First-principles data

Q: What does PET-MAD-S 1.6+D3(BJ) (machine-learned potential) give for a sheet of Janus SnSSe (P3m1) (2 layers)?
A: The cleaving energy is 0.31 J m-2.

Q: What does DFT (PBEsol) give for a TiCo(110) slab (Pm-3m, No. 221) (6.2 Å thin film) (remark: doubtful)?
A: The surface energy per unit area is 2.00 J m-2.

Q: What does DFT (PBEsol) give for SrSO3 (strontium sulfite) (P21/m, No. 11)?
A: The a-axis length is 4.403 Å, the b lattice parameter is 5.250 Å, the c is 6.255 Å, the density ρ is 4.006 g/cm^3, the average nearest-neighbour interatomic distance is 1.753 Å and the conventional unit cell angle β is 106.0 °.
Experimentally, SrSO3 (orthorhombic) has a density of 3.9 g/cm³.

Q: What does DFT (PBE) give for a neutral vacancy on the Sc sublattice (V_Sc) in Sc2InAlN4 (R-3m, No. 166) (32-atom cell, chemical potentials of the pure elements) (remark: doubtful: it includes the strain energy of another functional's geometry)?
A: The formation enthalpy is 8.79 eV.

Task: estimate the DFT (PBE) result for the (0001) surface of rhombohedral Sb (R-3m) (11.1 Å film).
Answer: work function 4.35 eV
As measured, Sb (rhombohedral, R-3m) has a work function of 4.6 eV.

Q: What does DFT (PBEsol) give for the (110) surface of Sc3In2N5 (C2/m) (9.1 Å film)?
A: The average nearest-neighbour interatomic distance is 2.111 Å, the height difference between the highest and lowest nuclei in the film is 8.454 Å and the shortest interatomic distance is 1.967 Å.

Q: What does DFT-LDA give for Zn incorporated on the In sublattice (Zn_In) in Zr2InC MAX phase (P63/mmc, No. 194) (1/8 substitution)?
A: The electronic density of states near the Fermi level (within about 0.4 eV) is 0.409 states/eV per atom.

Task: estimate the DFT (PBEsol) result for a Ba2AlAs(010) slab (Amm2, No. 38) (12.7 Å thin film).
Answer: electronic density of states near the Fermi level (within about 0.2 eV) 0.813 states/eV per atom

Q: What does DFT (PBE) give for Mn incorporated on the Fe sublattice (Mn_Fe) in L12 FePd3 (Pm-3m, No. 221) (Mn doping level: 12.5%)?
A: The electronic density of states near the Fermi level (within about 0.4 eV) is 0.971 states/eV per atom, the near-EF spin polarization is -41.83 %, the cell spin magnetic moment is 33.96 μ_B and the largest single-site spin moment (m_max) is 3.891 μ_B.

Task: estimate the DFT-LDA result for the (11-20) surface of KCaCO3F (P-6m2) (7.7 Å film) (remark: doubtful: it includes the strain energy of another functional's geometry).
Answer: surface energy per unit area 0.57 J m-2

Q: What does r2SCAN meta-GGA give for ZrCo6Ge6 (P6/mmm)?
A: The calculated bandgap is 0.00 eV.

Q: What does r2SCAN meta-GGA give for HfTiGe2Si2 (F222, No. 22)?
A: The electronic density of states near the Fermi level (within about 0.4 eV) is 0.324 states/eV per atom.

Task: estimate the SevenNet-0 (machine-learned potential) result for Zn4SeS3 (Cm).
Answer: energy of mixing ΔE_mix (reference states: ZnSe and ZnS, both in space group P63mc) 8.742 meV atom⁻¹

Task: estimate the PET-MAD-S 1.6 (machine-learned potential) result for a neutral single vacancy (V_Ir) in face-centered cubic iridium (36-atom cell, chemical potentials of the pure elements).
Answer: formation enthalpy 1.64 eV
When Ir (Fm-3m) is measured, the vacancy formation energy is 1.97 eV.

Q: What does DFT-LDA give for an Y2Sc2InN5(100) slab (C2/m, No. 12) (18.8 Å thin film)?
A: The surface energy per unit area is 3.07 J m-2.

Q: What does PBE+D3(BJ) give for BiSb3Se4Te2 (Pm, No. 6)?
A: The V/N is 28.5 Å3/atom.

Task: estimate the r2SCAN meta-GGA result for a sheet of PtSSe (P21/m, No. 11) (1L) (remark: doubtful: it includes the strain energy of another functional's geometry).
Answer: formation energy from the elements -0.44 eV per atom

Task: estimate the DFT (PBE) result for an anti-NiAs-type niobium mononitride(10-10) slab (10.3 Å thin film).
Answer: work function 3.72 eV
When NbN (phase not stated) is measured, the work function is 3.92 eV.

Task: estimate the MS2 result for Sc3InN (P4/mmm, No. 123) (-0.5% biaxial strain in the (001) plane).
Answer: electronic density of states near the Fermi level (within about 0.4 eV) 0.450 states/eV per atom

Task: estimate the PBE+D3(BJ) result for a neutral Hf vacancy in HfNbSnS6 (P3m1) (36-atom cell, from the pure elements).
Answer: formation enthalpy 8.90 eV

Q: What does DFT-LDA give for an Al3P2As(11-20) slab (P3m1, No. 156) (5.9 Å thin film)?
A: The calculated bandgap is 0.29 eV.

Task: estimate the DFT (PBE) result for In incorporated on the Pb sublattice (In_Pb) (site 3 of 3) in Pb3ZrTi2O9 (P4mm, No. 99) (1/6 substitution).
Answer: a-axis length 3.896 Å, c 14.28 Å, average nearest-neighbor distance at the 4-coordinate dopant site 2.363 Å and volumetric strain based on volume per atom -0.008 %

Task: estimate the DFT (PBE) result for a neutral vacancy on the K sublattice (V_K) in KAgGeF6 (F-43m, No. 216) (periodic cell with 36 atoms) (remark: doubtful).
Answer: cell spin magnetic moment 0.261 μ_B and largest single-site spin moment (m_max) 0.049 μ_B

Q: What does DFT (PBEsol) give for ordered GaP0.4As0.6 (Cm, No. 8)?
A: The V/N is 21.6 Å3/atom.

Q: What does DFT (PBE) give for a neutral Hf-on-Cu antisite (Hf_Cu) in CuFeHf2O6 (R3, No. 146) (40-atom cell, chemical potentials of the pure elements)?
A: The formation enthalpy is -6.30 eV.

Q: What does DFT-LDA give for a neutral vacancy on the Si sublattice (V_Si) in Cd2SiGeAs4 (I-4, No. 82) (32-atom cell, chemical potentials of the pure elements) (remark: doubtful: it includes the strain energy of another functional's geometry)?
A: The formation enthalpy is 3.08 eV.

Task: estimate the DFT (PBEsol) result for a GaInAlN3(100) slab (C2/m, No. 12) (7.5 Å thin film).
Answer: ionization energy 6.32 eV

Task: estimate the r²SCAN+rVV10 result for HfSnS2Te2 (P3m1) (under -0.5% of biaxial strain in the (0001) plane).
Answer: electronic density of states near the Fermi level (within about 0.4 eV) 0.247 states/eV per atom

Q: What does WC give for the (10-10) surface of wurtzite ZnS (P63mc) (13.1 Å film)?
A: The ionization energy is 5.86 eV.
Measurements on ZnS (phase not stated) find an ionisation energy of 7.5 eV (photothreshold).

Task: estimate the LAK result for a (110)-oriented surface of LiI (lithium iodide) (Fm-3m, No. 225) (8.4 Å thin film).
Answer: ionization energy 6.13 eV
Measurements on LiI (Fm-3m) find an ionisation energy of 7.3 eV (photoemission threshold).

Task: estimate the DFT (PBE) result for a CoPd(11-20) slab (R-3m, No. 166) (8.0 Å thin film).
Answer: net spin moment 1.11 μB/atom

Task: estimate the DFT-LDA result for dhcp aluminum (P63/mmc, No. 194).
Answer: calculated bandgap 0.00 eV
In the lab, Al (phase not stated) shows a band gap of 0 eV (a metal, no gap).